Calculated properties

Q: What does rev-vdW-DF2//r²SCAN+rVV10 give for the etch step (*CH2)(*O)2SiF + CH3F(g) → (*O)2SiF2 + *CH2(CH3) (CH3F breaking the Si-C back bond; CH2 in place of one of the site's O neighbours) on α-cristobalite SiO$_{2}$(101) with 4.9 single Si-OH groups per nm² (1.63 nm² cell) (remark: r2SCAN+rVV10 missed its lab check on barriers; the product probably lies well above its usual form)?
A: The reverse barrier is 3.56 eV.

Q: What does HSE06-D3(BJ)//r²SCAN+rVV10 give for the etch step (*N)2SiF2 + MeOH(g) → (*N)SiF2(OCH3) + *NH (MeOH breaking the Si-N back bond; once the site has reacted with 1 HF; the site also has a dative bond to *NH2) on β-Si3N4(0001) with 6.0 NH2 and 6.0 NH per nm² (1.50 nm² cell) (remark: r2SCAN+rVV10 missed its lab check on barriers; other bonds change too)?
A: The reverse barrier is 2.38 eV.

Task: estimate the HISS result for an N dangling bond (backed by two Si) near the interface of Si$_{2}$N$_{2}$O on Si(001) (0.9 Å into the amorphous Si2N2O from interface 1, total charge +1, reaction: N-H + H in a bond of the channel → bare N + H2) (remark: one path at one site in one model; the atom ends bonded to another, not bare; a route with other bond changes is lower; an end point may not be fully relaxed; more than one step, with one saddle converged; not checked against measurements).
Answer: reverse barrier 1.25 eV

Q: What does r2SCAN meta-GGA give for an O vacancy near the interface of amorphous SiO2 on amorphous InGaZnO4 (model 2) (6.6 Å into the amorphous InGaZnO4 from interface 1, total charge +1, reaction: H in the O vacancy → the vacancy + H on a nearby anion) (remark: one path at one site in one model; the products have a lower arrangement; not checked against measurements)?
A: The reverse barrier is 1.04 eV and the energy of the final state relative to the initial state is 0.35 eV.

Q: What does r²SCAN+rVV10 give for a regular In-O bond near the interface of amorphous Al2O3 on bixbyite In2O3(001) (0.6 Å into the bixbyite In2O3 from interface 2, total charge 0, reaction: In-O + H2 → In-H + H-O) (remark: one path at one site in one model; the end is hardly a minimum; not checked against measurements)?
A: The reverse barrier is 0.02 eV and the energy of the final state relative to the initial state is 1.35 eV.

Q: What does r2SCAN meta-GGA give for a near-interface N-Ga3 dangling bond for Al$_{2}$SiO$_{5}$ on GaN(0001) (1.1 Å into the GaN from interface 2, the N face, (000-1), of GaN against Al2SiO5, total charge +1, reaction: among the atoms of N-H + H on an anion, a step that breaks N-H, Al-O, O-H, O-Al, Al-O and Al-O and forms N-H, Al-O, O-Al, Al-O, O-Al and O-H) (remark: one path at one site in one model; a more direct path may be much lower; an end point may not be fully relaxed; more than one step, with one saddle converged; not checked against measurements)?
A: The reverse barrier is 2.38 eV.

Task: estimate the RPBE//r²SCAN+rVV10 result for the etch step (*O)(*Si)(*SiH)SiF + HF(g) + H2O(g) → (*O)(*SiH)SiF2 + *SiH + H2O(g) (HF breaking the Si-Si back bond, with H2O as the proton's relay; O inserted in one of its back bonds) on Si(100)(2×1) with two H atoms per dimer (one on each Si) (1.18 nm² cell) (remark: r2SCAN+rVV10 missed its lab check on barriers; a higher saddle may lie on the way; the saddle covers only a later part of the step; the saddle covers only part of the step).
Answer: reverse activation energy relative to the adsorbed products 1.92 eV

Task: estimate the rev-vdW-DF2//r²SCAN+rVV10 result for the etch step *Sr + *OH + HF(g) + NH3(g) → *Sr-F + H2O(g) + NH3(g) (HF turning OH into H2O, with NH3 as the proton's relay, with its F going to Sr) on hydroxylated tetragonal SrTiO3(001), SrO-ended, with 3.3 OH that bridge two Sr and 3.3 lattice OH per nm² (1.21 nm² cell) (remark: not checked against measurements; a barrierless path may exist; a higher saddle may lie on the way; the saddle covers only a later part of the step; the saddle covers only part of the step; the saddle may be that of another motion; the surface is metastable, as it has a lower form).
Answer: reverse activation energy from the adsorbed products 0.37 eV

Q: What does HSE06-D3(BJ)//r²SCAN+rVV10 with a ωB97M-V cluster correction give for the etch step (*Ge)GeF3 + HCl(g) → *GeH + GeClF3(g) (HCl breaking the last Ge-Ge back bond; once the site has reacted with 2 HF) on Ge(100)(2×1) with two H atoms per dimer (one on each Ge) (1.28 nm² cell) (remark: r2SCAN+rVV10 missed its lab check on barriers; may include the relief of strain in an etched pit; other bonds change too)?
A: The activation barrier in the backward direction from an intermediate is 0.84 eV.

Task: estimate the r²SCAN+rVV10 result for the etch step (*C)2SiH2 + H(g) → (*C)SiH3 + *C• (H• breaking the Si-C back bond, from the Si side; once the site has reacted with 1 H2) on (0001)-oriented 4H-SiC in which every outermost silicon atom carries one hydrogen atom (0.98 nm² cell) (remark: this method missed its lab check on barriers; a lower path may exist; on the hexagonally stacked one of this polytype's two terraces; other bonds change too; semilocal DFT tends to lower or remove radicals' barriers).
Answer: reverse barrier 0.37 eV

Q: What does HSE06 hybrid DFT give for a Si dangling bond (backed by one Ge, one O and one Si) near the interface of HfO2/SiO2 on Si0.75Ge0.25(001) strained to Si (0.6 Å into the Si0.75Ge0.25 from interface 1, the upper (001) face of Si0.75Ge0.25 against SiO2, total charge 0, reaction: Si• + HF → Si-F + H) (remark: one path at one site in one model; the released atom ends up bonded, not free; an end point may not be fully relaxed; not checked against measurements)?
A: The reverse barrier is 1.80 eV.

Q: What does HISS give for regular O atom near the a-HfO$_{2}$/a-InGaZnO$_{4}$ interface (0.7 Å into the amorphous HfO2 from interface 2, total charge +1, reaction: O-H → H on another O, sought towards the channel's middle) (remark: one path at one site in one model; not checked against measurements)?
A: The reverse barrier is 0.73 eV.

Task: estimate the HSE06-D3(BJ)//r²SCAN+rVV10 result for the etch step (*Si)Si(OH)3 + H2O(g) → *SiH + Si(OH)4(g) (H2O breaking the last Si-Si back bond; once the site has reacted with 2 H2O) on (2×1)-reconstructed Si$_{0.5}$Ge$_{0.5}$(100) surface with each dimer atom terminated by one hydrogen atom (at the Si that starts bonded to O at 1.63, O at 1.64, O at 1.65 and Si at 2.36 Å, whose 2.36 Å bond breaks, 1.22 nm² cell) (remark: r2SCAN+rVV10 missed its lab check on barriers; may include the relief of strain in an etched pit; one random arrangement of the alloy).
Answer: reverse activation energy relative to the adsorbed products 2.49 eV

Task: estimate the r2SCAN meta-GGA result for an N vacancy near the interface of Al2O3 on Al0.25Ga0.75N(0001) (6.1 Å into the Al0.25Ga0.75N from interface 2, the N face, (000-1), of Al0.25Ga0.75N against Al2O3, total charge +2, reaction: H in the N vacancy → the vacancy + H on a nearby anion) (remark: one path at one site in one model; the products have a lower arrangement; not checked against measurements).
Answer: reverse barrier 0.72 eV and energy of the final state relative to the initial state 1.52 eV

Q: What does r²SCAN+rVV10 give for the etch step *HfF4 + *O + HF(g) + HF(g) → *HfF4-F + *O-H + HF(g) (HF splitting its H-F bond over HfF4 and O, with a second HF as the proton's relay) on amorphous HfO$_{2}$ with 6.7 F/nm² (at a site where one Hf atom starts bonded to O at 1.96, O at 2.03, O at 2.03, F at 2.16, F at 2.18, F at 2.25, F at 2.43 Å, 1.19 nm² cell) (remark: not checked against measurements; a barrierless path may exist; a higher saddle may lie on the way; one patch of a glass that a learned potential made; one site of one small amorphous model; other bonds change too; the product isn't quite the equation's; the saddle covers only a later part of the step; the saddle covers only part of the step; the saddle may be that of another motion; the surface is metastable, as it has a lower form)?
A: The reverse activation energy from the adsorbed products is 0.04 eV.

Q: What does r2SCAN meta-GGA give for V_O near the SiO$_{2}$/Si(001) interface, model 2 (1.4 Å into the amorphous SiO2 from interface 1, total charge 0, reaction: Si-Si + H2O → Si-OH + H-Si) (remark: one path at one site in one model; not checked against measurements)?
A: The reverse barrier is 2.30 eV.

Q: What does r2SCAN meta-GGA give for a Si dangling bond (backed by three C) near the interface of SiO2 on the polar faces of 4H-SiC (0.8 Å into the 4H-SiC from interface 1, the Si face, (0001), of 4H-SiC against SiO2, total charge +1, reaction: Si-H → bare Si + H in a nearby bond) (remark: one path at one site in one model; a route with other bond changes is lower; an end point may not be fully relaxed; the same calculation in HSE06 missed its lab check)?
A: The reverse barrier is 0.04 eV.

Q: What does r²SCAN+rVV10 give for an undercoordinated Ge atom (three bonds to Si, one dangling bond) near the boundary between SiO$_{2}$ and the (001) surface of relaxed Si$_{0.75}$Ge$_{0.25}$ (0.5 Å into the Si0.75Ge0.25 from interface 2, total charge 0, reaction: Ge• + H2 → Ge-H + H) (remark: one path at one site in one model; the released atom ends up bonded, not free; the same calculation in HSE06 missed its lab check)?
A: The reverse barrier is 0.87 eV.

Q: What does RPBE give for a Si dangling bond (backed by three Si, a model of the Pb1 centre) near the interface of Si$_{4}$O$_{5}$N$_{2}$ on a Si(001) substrate (1.0 Å into the Si from interface 2, total charge 0, reaction: Si-H + H2O → Si-OH + H2) (remark: one path at one site in one model; the bonds that change differ from those named; the products have a lower arrangement; not checked against measurements)?
A: The reverse barrier is 1.37 eV and the energy of the final state relative to the initial state is 0.67 eV.

Q: What does rev-vdW-DF2//r²SCAN+rVV10 give for the reaction WCl5 → WCl4* + Cl* (dissociative adsorption) on unpassivated Ru(0001) surface (1.01 nm² cell) (remark: r2SCAN+rVV10 missed its lab check on barriers; other bonds change too)?
A: The reverse barrier is 0.84 eV.

Q: What does HSE06-D3(BJ)//r²SCAN+rVV10 give for the reaction Ge2H6(g) → GeH3* + GeH3* (dissociative adsorption) at the two atoms of one dimer (bare Si and bare Si) on otherwise H-covered Si0.25Ge0.75(001)-2×1 (2.51 nm² cell) (remark: r2SCAN+rVV10 missed its lab check on barriers; a lower path may exist; one random arrangement of the alloy; other bonds change too; the product isn't quite the equation's)?
A: The reverse barrier is 1.45 eV.

Task: estimate the r2SCAN meta-GGA result for a Si dangling bond (backed by three Si) near the interface of HfSiO4 on Si(001) (0.5 Å into the Si from interface 2, the lower (001) face of Si against HfSiO4, total charge +1, reaction: Si-H + H on an anion → bare Si + H2) (remark: one path at one site in one model; the H2 is bound to the site; the end is hardly a minimum; the same calculation in HSE06 missed its lab check).
Answer: reverse barrier 0.03 eV

Q: What does r²SCAN+rVV10 give for the etch step *ReO + *O → ReO2(g) (the Re is an adatom, and takes O from the terrace) on Re(0001) with its terrace covered by 8.6 O per nm² (1.05 nm² cell) (remark: not checked against measurements; a structure isn't fully relaxed)?
A: The reverse activation energy from the adsorbed products is 0.56 eV.

Q: What does LC-ωPBE give for an N DB with two Si back bonds and one Ga back bond near the Si$_{3}$N$_{4}$/Al$_{0.25}$Ga$_{0.75}$N interfaces on the polar faces (1.5 Å into the amorphous Si3N4 from interface 1, the metal face, (0001), of Al0.25Ga0.75N against Si3N4, total charge 0, reaction: N• + H2 → N-H + H) (remark: one path at one site in one model; the bonds that change differ from those named; the released atom ends up bonded, not free; more than one step, with one saddle converged; not checked against measurements)?
A: The reverse barrier is 2.84 eV.